Simulation summary

crystal	symmetry	functional	remark	energy of formation [eV/atom]
Ba2 O6 Ti1 Zr1	P4/mmm, no. 123	AM05	doubtful: it includes the strain energy of another functional's geometry	-3.31
As1 Pb1 Zn2	Pm, no. 6	MACE-MPA-0 (machine-learned potential)	doubtful	0.11
Rb2PbClF6	Fm-3m	DFT (r2SCAN)	-	-2.11
Cd1 O4 Sc2	I-4, no. 82	SevenNet-l3i5 (machine-learned potential)	-	-2.59